DFT results

SnSO (Pna2₁) by r2SCAN (remark: doubtful: it includes the strain energy of another functional's geometry) -> ΔH_mix relative to SnO₂ (Pbcn) and SnS₂ (Pbcn) 227.5 meV per atom